Computed values

1. ordered ZnS₀.₅Se₀.₅ (space group R3m): PBEsol atomic volume 21 A^3/atom
2. Cd₃Hg₂Zn₂Te₇ (space group R3m), (0001) in-plane biaxial strain of +0.75%: PW91 calculated minimum vertical band gap 0.266 eV
3. HfTiCl8 (space group P2): PBE calculated minimum vertical band gap 2.377 eV
4. BaScAg2Sb4 (space group P4mm): LDA atomic volume 25 A^3/atom
5. Ca3Fe2Zn2P4 (space group C2/m): PBE heat of formation -0.6 eV atom⁻¹
6. Na₃SbTe₄ (space group Pm-3m): PBEsol crystal density 4.922 g/cc, average nearest-neighbor distance ⟨dNN⟩ 3.092 Å, cell parameter a 6.184 Å, mean distance d_avg of the 6 nearest atoms from the Na site 3.092 Å
7. Ga4N3Cl3, sheet: PBE+D3(BJ) (remark: doubtful) electron affinity 4.2 eV
8. Os4GeSi3 (space group R3): GW (G0W0 from PBE) calculated Eg 0.8 eV
9. WMoS2Te2 (space group P-6m2), -0.5% uniaxial strain along [0001]: PBE+D3(BJ) (remark: without LO-TO splitting) highest-frequency Γ mode without LO–TO splitting 432 1/cm
10. InGaAlP₃ (space group P3m1): PET-MAD-S 1.6 (machine-learned potential) Hill-averaged shear modulus GH 41.03 GPa, Hill-averaged Young's modulus 104.1 GPa, C11 132.6 GPa, C12 52.10 GPa, C13 35.07 GPa, C33 165.3 GPa
11. zinc-blende GaAs (space group F-43m), (001) in-plane biaxial strain of -1.5%: PBEsol crystal density 5.387 g/cc, average nearest-neighbor distance ⟨dNN⟩ 2.438 Å, minimum first-shell distance around As 2.438 Å, distance from As to its farthest first-shell neighbor 2.438 Å, ε⊥ (normal to the (001) plane) 1.342 %; vs expt.: unstrained GaAs (F-43m): density = 5.32 g/cm³ (semi-insulating)
12. InScAl₂N₄ (space group P3m1): PET-MAD-S 1.6 (machine-learned potential) lowest optical phonon frequency at Γ (imaginary shown as negative) 88.51 1/cm